DFT results

Task: estimate the optB86b-vdW on r2SCAN geometries result for vacancy-mediated migration of Mn in CMo (P-6m2, hexagonal) (on C's site, paired with a vacancy of C, rich limits set by the pure elements or spontaneous vacancies, ignoring other compounds) (remark: the same calculation in r2SCAN missed its lab check; diffusion in real samples may be far faster).
Answer: activation energy of diffusion with equilibrium vacancies (Mo-rich) 3.81 eV and activation energy of diffusion with equilibrium vacancies (C-rich) 4.26 eV

Task: estimate the DFT-r2SCAN result for NiSi (Pnma) (MnP-type structure, axes b < a < c, in uniaxial strain normal to (001), lateral lattice held) (remark: the structure may change to another form before the highest stress; past the first instability in r2SCAN).
Answer: stiffness of the softest long-wavelength acoustic wave (at 21% tensile strain) -64.8 GPa and stiffness of the softest long-wavelength acoustic wave (at 30% tensile strain) 21.1 GPa

Task: estimate the LAK on r2SCAN geometries result for an O atom (bonded to 2 In and 1 Ga at 1.86 to 2.18 Å) in amorphous In-Ga oxide (In:Ga = 1:1) (defect-free, quenched sample 5) (remark: such values missed their lab check; a learned potential made the glass).
Answer: quadrupole coupling C_Q of ¹⁷O 5.00 MHz

Task: estimate the DFT-r2SCAN result for C at a vacancy trap on the V sublattice of Si2V (P6222, hexagonal) (C next to 4 Si and 1 V) (remark: rough, from a coarse k-mesh).
Answer: relaxation volume 3.3 Å³

Q: What does ωB97X-D3(BJ) give for a reaction intermediate of TiF4 + SnCl4 → TiClF3 + SnCl3F (ligand exchange, gas phase) (singlet, with both the old and the new bonds)?
A: The Ti-F distance (bond that the reaction breaks) is 2.08 Å, the Ti-F Mayer bond order (bond that the reaction breaks) is 0.31, the Sn-Cl distance (bond that the reaction breaks) is 2.65 Å, the Sn-Cl Mayer bond order (bond that the reaction breaks) is 0.45, the Ti-Cl distance (bond that the reaction forms) is 2.34 Å and the Ti-Cl Mayer bond order (bond that the reaction forms) is 0.72.

Task: estimate the optB88-vdW on rev-vdW-DF2 geometries result for an ordered monolayer of the carboxylic acid C7HF5O2 (R-COOH → RCOO* + ½ H2, R = pentafluorophenyl) on clean W(110) (2.83 molecules per nm², 1 per cell) (remark: this kind of calculation missed its lab check; such changes were mostly too negative; noisy by about 0.05 eV; a carboxylate has bent over, and binds through its carbon too).
Answer: change in work function on coating 0.16 eV

Q: What does B3LYP-D4/C-PCM with no outer waters give for aqueous [Sc(C4H5O6)(H2O)6]²⁺ (dodecahedral, singlet, ligand bound by 1 alcohol OH and 1 carboxyl O, protonated at alcohol O, carboxyl O and coordinated alcohol O; ligand, in any protonation state: L-tartrate)?
A: The O-H bond length of the most positive H is 0.970 Å, the zero-point energy is 670.1 kJ/mol and the coordination number of Sc is 8.

Q: What does RPBE//r2SCAN+rVV10 give for the reaction H(surface) + HCl(g) → Cl(surface) + H2(g) on 4H-SiC(000-1):H (1 ML H on the top C layer) after substitution of 12.2 H nm⁻² by Cl (0.98 nm² cell) (remark: r2SCAN+rVV10 missed its lab check on metals; a rebuilt layer, which a real surface needn't reach; on the hexagonally stacked one of this polytype's two terraces)?
A: The mean reaction energy (from zero up to this coverage) is 1.16 eV and the mean reaction energy (from 9.2 per nm² up to this coverage) is 0.69 eV.

Q: What does harmonic transition-state theory on optB88-vdW//rev-vdW-DF2 give for the reaction Hf(MeCp)* → Hf(cyclo[C(CH2)CHCHCHCH])* + H* on Si-terminated HfSi(210) (axes b < c < a) (remark: the same calculation in rev-vdW-DF2 missed its lab check on barriers; the barrier may be too low, as DFT didn't follow the whole path)?
A: The log10 of the forward rate constant in s⁻¹ (200 °C) is 5.4, the log10 of the forward rate constant in s⁻¹ (300 °C) is 6.5, the log10 of the forward rate constant in s⁻¹ (400 °C) is 7.4 and the log10 of the backward rate constant in s⁻¹ (300 °C, per site at unit coverages) is 7.2.

Task: estimate the LAK on r2SCAN geometries result for an In atom (with a share of the trapped electrons; neighbours O at 2.07, 2.22, 2.23 and 2.34 Å; H at 1.70 Å; nearest metal Ga at 2.88 Å; 1.7 Å from the defect) at an O vacancy with one H 2.3 Å away (charge -1; as H on metal; the missing O was bonded to 4 In; the metals nearest to the vacant site are Ga at 1.6 Å, In at 2.2 Å, In at 2.3 Å, In at 2.6 Å and In at 3.7 Å) in amorphous ternary oxide containing indium and gallium in a mole ratio of 3 to 1 (remark: such values missed their lab check, which had only other elements; a learned potential made the glass; it may ionize in a larger cell; metals trap two of the electrons, and in HSE06 such forms are almost never as stable as charge +1).
Answer: quadrupole coupling C_Q of ¹¹⁵In -495 MHz and field-gradient asymmetry η 0.45

Task: estimate the ωB97M-V//r2SCAN+rVV10 result for the reaction GeH4(g) + Cl* → GeH3* + HCl(g) (exchange with a surface group; the two bonds swap partners) at a surface Ge atom on Cl-covered Ge(001)-2×1 (2.56 nm² cell) (remark: not checked against measurements).
Answer: adsorption energy before reaction (negative if bound) -0.16 eV, reaction energy (from the separated reactants to the separated products) -0.06 eV, reaction energy (from the separated reactants to the adsorbed products, before desorption) -0.21 eV and desorption energy of the gaseous product 0.15 eV

Q: What does LAK on r2SCAN geometries give for Zn2SnO4 (P4122) with 12.5% of the Zn sites occupied by Ga (3.1×10²¹ cm⁻³) (periodic array of neutral dopants, site beside 6 O, at the undoped r2SCAN lattice, site symmetry 2, no spin-orbit coupling) (remark: the same calculation in HSE06 missed its lab check; another form is close in energy, and other methods may prefer it)?
A: The optical effective mass of the electrons is 0.579 m_e and the unscreened plasma energy is 2.71 eV.

Q: What does r2SCAN on HSE06 geometries give for a N–Cu defect pair (N_O–Cu_i) in baddeleyite-type HfO2 (charge -1, spin 1/2, on the O site with 4 Hf at a mean 2.20 Å, about C1 symmetry, nucleus: O with 1 Cu at 1.97 Å and 3 Hf at 2.10 to 2.20 Å, 1.97 Å from the atom with the most spin) (remark: this charge is never the stable one)?
A: The quadrupole coupling eQVzz/h of ¹⁷O is -2.00 MHz and the net spin on the atom (in its Voronoi cell) is 0.066 electrons.

Q: What does r2SCAN with HSE06 band edges give for a Si dopant on an O site (Si_O) in wurtzite OZn (P63mc, hexagonal) (with the pure elements as reservoirs) (remark: an unsure finite-size correction; not checked against measurements)?
A: The formation energy with Fermi level in mid gap is 2.87 eV and the most stable charge with Fermi level in mid gap is 4 e.

Q: What does TASK give for substitutional In on an Hf site near the amorphous HfO2/amorphous InGaZnO4 interface (5.7 Å into the amorphous HfO2 from interface 1, at a site bonded to 7 O) (remark: one site in one model; shallow levels aren't counted)?
A: The stable charge with the Fermi level at the VBM of amorphous InGaZnO4 is 1 e and the stable charge with the Fermi level at the CBM of amorphous InGaZnO4 is -1 e.

Q: What does DFT-r2SCAN give for interstitial O near the a-SiO2/a-InGaZnO4 interface (model 2) (4.0 Å into the amorphous InGaZnO4 from interface 2, bonded to 2 In + 1 Zn at charge +1, bonded to 2 In + 1 Zn at charge -2) (remark: one site in one model; shallow levels aren't counted; the defect moves or rebonds away from this site)?
A: The stable charge with the Fermi level at the VBM of amorphous InGaZnO4 is 1 e and the stable charge with the Fermi level at the CBM of amorphous InGaZnO4 is -2 e.

Q: What does r2SCAN-D4/SMD//B3LYP-D4 give for the aqueous cleavage of the Si-O bond of SiF-O at a corner of the prism Si6O9, on the edge between its two triangles, whose other corners bear H (a cluster model of SiO2) by water (3 further explicit waters, in pure water, associative path) (remark: this method missed its lab check)?
A: The Gibbs energy barrier at 25 °C (largest rise from the reactants or any minimum reached first) is 56.7 kJ/mol and the log10 of the Eyring rate per bond in s⁻¹ (25 °C, in pure water) is 2.9.

Q: What does DFT (LDA) give for a SnSSe (S-Sn-Se from the bottom) on SnS2 bilayer sliding from AbC AbC to AbC BcA stacking (sites lettered from the bottom, anions in capitals, strained to a common lattice) (remark: not checked against measurements)?
A: The lattice constant is 3.656 Å, the change in the electrostatic potential step (vacuum above minus below) is -3.2 mV, the switchable 2D polarization (half the magnitude of the change in the vertical dipole per area) is 0.014 pC/m, the sliding barrier (out of AbC AbC stacking) is 37.07 meV per unit cell, the sliding barrier per area (out of AbC AbC stacking) is 3.202 meV/Å² and the sliding barrier (out of AbC BcA stacking) is 8.38 meV per unit cell.

Q: What does DFT-PBEsol give for the zinc impurity atom on the (110) facet of Mo (Im-3m, cubic) (unreconstructed, with the step along [1-11], on the vicinal (5 4 -1) surface with terraces 11.5 Å wide, one Zn per 8.1 Å of step, with Zn attached to the step as an adatom)?
A: The height above the unrelaxed step edge is -0.16 Å, the offset from the unrelaxed step edge towards the lower terrace is 2.45 Å and the shortest Zn-Mo distance is 2.57 Å.

Q: What does r2SCAN+rVV10 give for the band of the bend of OH bonded to two Al (mixed with the bend of OH bonded to two Al and Hf; the 2nd highest in wavenumber of 3 such; 5 modes per cell) at the reacting site before the step O-H* + (O)2HfCl2* → (O)3HfCl* + HCl (earlier: HfCl4 binds at O-H and loses Cl as HCl, then the grafted group loses Cl as HCl to another O-H) on hydroxylated α-Al2O3(0001) surface with 15.3 bridging OH groups per nm² (1.4 nm² cell)?
A: The share of the named motion in the band is 62 %.

Task: estimate the r2SCAN+rVV10 result for WF6 adsorbed on bare Au(111) (coverage 0.86 per nm², intact) (remark: the real surface's reconstruction is left out).
Answer: shortest nonbonded distance from adsorbate F to surface Au 2.96 Å and largest change in W-F bond length on adsorption 0.014 Å

Q: What does LAK on r2SCAN geometries give for a Zn atom (neighbours O at 1.97, 1.98 and 2.06 Å; H at 1.62 Å; nearest metal Ga at 3.02 Å; 1.62 Å from the defect) at interstitial H (charge -1; as H on metal; nearest metals Zn at 1.6 Å, Zn at 1.7 Å, Ga at 3.2 Å, Ga at 3.2 Å and Ga at 3.5 Å) in amorphous ternary oxide containing gallium and zinc in a mole ratio of 1 to 1 (remark: such values missed their lab check; a learned potential made the glass; usually not the lowest form at this charge; includes a lasting rearrangement of the glass)?
A: The quadrupole coupling C_Q of ⁶⁷Zn is -23.0 MHz and the field-gradient asymmetry η is 0.66.

Task: estimate the HSE06 ΔSCF on r2SCAN+rVV10 geometries result for a C atom (bonded to O and 2 C; one of 2 alike) of intact adsorbed acetylacetone (enol) on clean (101) face of TiO2 in the anatase structure (coverage 0.86 per nm²) (remark: less sure, as electrons probably drifted into a level that the hole pulls down).
Answer: core-level C 1s binding energy (from the vacuum level of the adsorbate-free surface, calibrated to one measured line) 293.48 eV

Task: estimate the DFT-PBEsol result for the band of the antisymmetric deformation of CH3 bonded to Si (6 modes per cell) at the reacting site before the step O-SiMe3* + ZrCp(NMe2)3 → O-Zr(C5H5)(NMe2)2* + SiMe3(NMe2) (earlier: SiMe3(NMe2) binds at O-H and loses NMe2 as HNMe2) on (101) surface of α-cristobalite SiO2 with 4.9 Q³ silanols/nm² (1.6 nm² cell) (remark: such values missed their lab check in r2SCAN+rVV10).
Answer: harmonic wavenumber (intensity-weighted mean) 1388 cm-1

Task: estimate the rev-vdW-DF2 result for CH3F on the Hf/N-terminated (100) surface of HfN.
Answer: zero-point energy change on adsorption 0.03 eV, net Bader charge on the adsorbate -0.07 e, work function change on adsorption (one adsorbate per 1.03 nm²) -0.45 eV and highest harmonic wavenumber of the adsorbate 3064 cm-1

Q: What does DD-RSH-CAM give for Er on Ta's site in ferroelectric LiTaO3 (R3c)?
A: The distance from the Er atom to its nearest neighbour, O (charge +4) is 2.05 Å, the displacement of the Er atom from the lattice site (charge +4) is 0.18 Å, the distance from the Er atom to its nearest neighbour, O (charge +3) is 2.08 Å, the displacement of the Er atom from the lattice site (charge +3) is 0.16 Å, the distance from the Er atom to its nearest neighbour, O (charge +2) is 2.09 Å and the displacement of the Er atom from the lattice site (charge +2) is 0.12 Å.

Task: estimate the r2SCAN + Kubo-Greenwood on PBEsol geometries result for randomly distributed As_Cu substitutional defects in Cu (Fm-3m, cubic) (2.9 per 100 lattice sites, atoms at rest, averaged over directions).
Answer: residual resistivity 15.2 μΩ cm and residual resistivity per defect concentration 5.3 μΩ cm per % of sites

Q: What does TASK on r2SCAN geometries give for SiGe (F-43m) with Be on 6.25% of the Si sites (1.5×10²¹ cm⁻³) (ordered alloy, periodic array of neutral dopants, at the undoped r2SCAN lattice, no spin-orbit coupling) (remark: not checked against measurements; the Fermi level is uncertain)?
A: The Fermi level below the valence band edge is 0.776 eV and the Fermi level below the conduction band edge is 1.751 eV.

Task: estimate the DFT-HSE06 result for Na on Zr's site in HfZrO4 (P21) (an ordered alloy) (remark: the host's gap may be too narrow).
Answer: transition level above valence band (+1/-1) 1.25 eV and transition level below conduction band (+1/-1) 4.49 eV

Task: estimate the DFT-r2SCAN result for an In atom (bonded to 6 O; 2.72 Å from the defect) at an O vacancy holding two H (charge +2; as one H on metal and a hydroxyl; the missing O was bonded to 2 In and 1 Ga; nearest metals Ga at 1.9 Å, In at 2.2 Å, In at 2.2 Å, In at 3.4 Å and In at 3.7 Å) in amorphous ternary oxide containing indium and gallium in a mole ratio of 2 to 1 (remark: such values missed their lab check, which had only other elements; a learned potential made the glass).
Answer: quadrupole coupling C_Q of ¹¹⁵In 275 MHz and field-gradient asymmetry η 0.52

Task: estimate the r2SCAN on r2SCAN+rVV10 geometries result for the reaction Te-O + H2O → Te-OH + H-O of one molecule with one Te-O bond in non-crystalline TeO2 (at one 2.11 Å bond picked for a low transition state, with the attacked Te bonded to 4 O, and the leaving O to 2 Te at an angle of 125° to the bond) (remark: not checked against measurements; a learned potential made the glass).
Answer: energy of the molecule beside the bond before it reacts (relative to the free gas and the empty glass) -0.29 eV

Q: What does rev-vdW-DF2 give for the reaction Ru(acac)2* + H* → Ru(acac)* + Hacac* on Al/Ru-terminated RuAl(110) (Hacac: acetylacetone (enol), acac: acetylacetonate) (remark: the saddle is only one stage's, and another may be higher; DFT didn't follow the whole path)?
A: The Ru-O distance in the transition state (breaking bond) is 2.44 Å, the O-H distance in the transition state (forming bond) is 1.00 Å, the magnitude of the transition state's imaginary frequency (rigid slab) is 87 cm-1, the net Bader charge on the adsorbate in the transition state is -1.93 e and the zero-point correction to the forward barrier is 0.04 eV.